| formula | system | theory | remark | result |
|---|---|---|---|---|
| gas-phase reaction SeH(iBu) → SeH2 + Me2C=CH2 | - | ωB97M-V//PBE0-D3(BJ) | not checked against measurements | ΔH‡_298K for a single step 272.7 kJ/mol; one-step free-energy barrier, ΔG‡, at T = 298 K and p = 1 bar 268 kJ/mol; one-step free-energy barrier, ΔG‡, at T = 500 K and p = 1 bar 265 kJ/mol; one-step free-energy barrier, ΔG‡, at T = 700 K and p = 1 bar 262 kJ/mol |
| gas-phase reaction InEt2(hmds) + NH3 → InEt2(NH2) + SiMe3(NHSiMe3) | hmds: bis(trimethylsilyl)amido | CCSD(T)//PBE0-D3(BJ) | not checked against measurements; the saddle lies below the separated products; the barrier from the reactants' complex may be much higher | apparent enthalpy barrier of the single step at 298 K, relative to infinitely separated reactants 2.9 kJ/mol |
| gas-phase reaction W(OEt)6 → WH(OEt)5 + MeCHO | - | PBE0-D3(BJ) | not checked against measurements | ΔH‡_298K for a single step 215.8 kJ/mol; entropy of activation at 298 K and 1 bar (one step) -13 J/(mol K) |
| the gas-phase reaction ZrCl4 + H2O → ZrCl3(OH) + HCl | - | ωB97M(2)//PBE0-D3(BJ) | not checked against measurements; the barrier from the reactants' complex may be much higher | apparent enthalpy barrier of the single step at 298 K, relative to infinitely separated reactants 15.7 kJ/mol |
| gas-phase reaction AlH3 + HF → AlH2F + H2 | - | r²SCAN-D4//PBE0-D3(BJ) | not checked against measurements; the reactants first form a complex; the barrier from the reactants' complex may be much higher | apparent enthalpy barrier of the single step at 298 K, relative to infinitely separated reactants -51.7 kJ/mol |
| the gas-phase abstraction Ti(CH3)Cl3 + H → Ti(CH3)Cl2 + HCl | - | r²SCAN-D4//ωB97X-D3(BJ) | the same calculation in ωB97M-V missed its lab check on activation energies; the saddle lies below the separated products; a far lower saddle may exist | Δ‡H at 298 K (doublet PES, referenced to separated reactants) -8.8 kJ/mol |
| gas-phase abstraction Rh(Me-amd)(CO)2 + H → Rh(CH3NC(CH2)NCH3)(CO)2 + H2 | Me-amd: N,N'-dimethylacetamidinate | ωB97M-V//ωB97X-D3(BJ) | this method missed its lab check on activation energies | Δ‡H at 298 K (doublet PES, referenced to separated reactants) 32.2 kJ/mol |
| gas-phase reaction ZnH(NEt2) → ZnH(NHEt) + C2H4 | - | CCSD(T)//PBE0-D3(BJ) | not checked against measurements | ΔH‡_298K for a single step 269.8 kJ/mol |
| gas-phase reaction Cd(NEtMe)2 → Cd(NHMe)(NEtMe) + C2H4 | - | r²SCAN-D4//PBE0-D3(BJ) | not checked against measurements; a lower saddle may have been missed | ΔH‡_298K for a single step 231.1 kJ/mol |
| gas-phase reaction Ti(N(CH3)2)4 → Ti(CH3NCH2)(N(CH3)2)2 + HN(CH3)2 | - | PBE0-D3(BJ) | the same calculation in ωB97M-V missed its lab check on main-group barriers; the saddle lies below the separated products | activation enthalpy ΔH‡ at 298 K, one step 136.7 kJ/mol; activation entropy at 298 K and 1 bar (one step) -7 J/(mol K) |
| gas-phase reaction Si(NEt2)4 + H2O → Si(NEt2)3(OH) + HNEt2 | - | r²SCAN-D4//PBE0-D3(BJ) | not checked against measurements; the barrier from the reactants' complex may be much higher | apparent enthalpy barrier of the single step at 298 K, relative to infinitely separated reactants 105.2 kJ/mol |
| gas-phase reaction Ni(MeCp)2 + HF → Ni(MeCp)F + MeCpH | - | r²SCAN-D4//PBE0-D3(BJ) | not checked against measurements; the saddle lies below the separated products; the barrier from the reactants' complex may be much higher | apparent enthalpy barrier of the single step at 298 K, relative to infinitely separated reactants 38.3 kJ/mol |